Computed values

According to r2SCAN meta-GGA, TaScMg₂N₄ in P2/m, #10 has a distance to the next valence band of 0.00 eV.
At the r2SCAN meta-GGA level, Hg₂NaO₂Cl in P6₂22, #180 shows a distance to the next valence band of 0.00 eV.
According to r2SCAN meta-GGA, BeCdS₂ in I4̄2d, #122 has a distance to the next valence band of 0.07 eV.
At the r2SCAN+rVV10 level, NdDyH2I4 in P-6m2 shows a distance to the next valence band of 0.29 eV.
At the r2SCAN+rVV10 level, CsAgThSe3 in Cmcm shows a distance to the next valence band of 0.01 eV.
According to r2SCAN meta-GGA, AlLaO₃ in C2/c, #15 has a distance to the next valence band of 0.03 eV.
According to r2SCAN+rVV10, PmLiFr₂I₆ in Fm3̄m, #225 has a distance to the next valence band of 0.00 eV.
At the r2SCAN+rVV10 level, RbCuZnSe2 in Cmme shows a distance to the next valence band of 0.24 eV.
According to r2SCAN meta-GGA, ordered Hf₀.₇₅Ti₀.₂₅O₂ in I4̄2m, #121 has a distance to the next valence band of 0.00 eV.
According to r2SCAN meta-GGA, Ag₂P₃ in C2/m, #12 has a distance to the next valence band of 0.04 eV.
According to r2SCAN+rVV10, Au₂Rb₂SeS in Amm2, #38 has a distance to the next valence band of 0.93 eV.
At the r2SCAN+rVV10 level, PtCuTlCl₆ in P312, #149 shows a distance to the next valence band of 0.05 eV.